Q: What does transition-state theory on optB88-vdW//r2SCAN+rVV10 give for the reaction O-H* + HfCl4 → O-HfCl3* + HCl at a full inhibitor layer of butanethiol (bound by BuSH + OH* → C4H9S* + H2O; 3.8 per nm²) on OH-terminated monoclinic HfO$_{2}$($\bar{1}$11) (2.3 terminal and 2.3 bridging OH nm⁻²) (A = 1.31 nm², P = 10 Pa) (remark: not checked against measurements; from a constrained structure, not a true saddle; the true top may be higher; with estimated vibrations)?
A: The log10[k(250 °C)/s⁻¹] for the adsorbed precursor state reacting is -1.8.

Task: estimate the transition-state theory on ωB97M-V//r2SCAN+rVV10 result for tris(tert-butoxy)(hydroxy)silane adsorbed on a full inhibitor layer of (dimethylamino)trimethylsilane (bound by SiMe3(NMe2) + H* → SiC3H9* + C2H7N; 2.8 per nm²), less one molecule per cell, on amorphous SiO2 with 4.1 OH per nm² (1.45 nm² cell) (remark: not checked against measurements; one patch of a glass that a learned potential made; the slab has a lower form; with estimated vibrations).
Answer: k$_{B}$ T² d ln k$_{des}$/dT for molecular desorption at 250 °C 0.92 eV, log10 of the molecular desorption rate constant in s⁻¹ at 150 °C 8.7, log10 of the molecular desorption rate constant in s⁻¹ at 250 °C 10.8 and log10 of the molecular desorption rate constant in s⁻¹ at 350 °C 12.2

Task: estimate the transition-state theory on optB88-vdW//r2SCAN+rVV10 result for the reaction MoCl5 → MoCl4* + Cl* at a full inhibitor layer of benzoic acid (bound by PhCOOH → C7H5O2* + ½ H2; 5.6 per nm²) on bare TiN(100) (1.78 nm² cell, gas at 10 Pa) (remark: not checked against measurements; a surface atom is drawn up, over an unknown barrier; each molecule is taken to wait as the bound ion; from a constrained structure, not a true saddle; the adsorbed precursor is ionized, so this holds only at about one per cell; the final products' energy is unknown; with estimated vibrations).
Answer: lg(r$_{net}$ / s⁻¹) per site, competing pathways excluded, T = 250 °C -48.6, lg(r$_{net}$ / s⁻¹) per site, competing pathways excluded, T = 400 °C -35.5 and lg(r$_{net}$ / s⁻¹) per site, competing pathways excluded, T = 550 °C -28.9

Task: estimate the transition-state theory on rev-vdW-DF2//r2SCAN+rVV10 result for the reaction Hf(NMe2)4 → C8H23HfN4* + H* (by C-H scission, on the surface's metal atoms; Hf(NMe2)4 = tetrakis(dimethylamido)hafnium) at a full inhibitor layer of aniline (bound by aniline → C6H6N* + ½ H2; 3.5 per nm²), less one molecule per cell, on W(110)-(2×1)-O (0.5 ML, threefold hollow sites) (A = 1.70 nm², P = 10 Pa) (remark: not checked against measurements; a product has no bond to the surface, and might desorb; with estimated vibrations).
Answer: decadic logarithm of the reverse reaction rate constant, k in s⁻¹, at 250 °C 11.3

Task: estimate the transition-state theory on optB88-vdW//r2SCAN+rVV10 result for the reaction HfCp2Me2 → C12H15Hf* + H* (by C-H scission; HfCp2Me2 = bis(cyclopentadienyl)dimethylhafnium) at a full inhibitor layer of aniline (bound by aniline → C6H6N* + ½ H2; 1.9 per nm²), less one molecule per cell, on Ru (0001), bare (A = 1.57 nm², P = 10 Pa) (remark: not checked against measurements; assumes that the H is carried off; with estimated vibrations).
Answer: lg(r$_{net}$ / s⁻¹) per site, competing pathways excluded, T = 150 °C 4.1, lg(r$_{net}$ / s⁻¹) per site, competing pathways excluded, T = 250 °C 4.1 and lg(r$_{net}$ / s⁻¹) per site, competing pathways excluded, T = 350 °C 4.0